Calculated properties

ScTaGe4(1 1 0) slab [F222], t_film = 6.7 Å by GGA-PBE → density of states within about 0.2 eV of the Fermi level 0.451 states/eV per atom